First-principles data

BaSiGe in #198 by HSE06 hybrid DFT -> energy of mixing from BaSi2 and BaGe2 in the P4332 structure 12.09 meV/atom